At the r2SCAN+U level, KBaFeWO5F (space group C2) shows an elastic shear modulus of 55 GPa and a Young modulus of 143 GPa.
According to MPB, on r2SCAN with the gap of HSE06, LiCu3Re6Te3Se6S2 (space group R-3c) has a smallest centre-to-centre separation of a waveguide pair at λ = 1310 nm of 918 nm.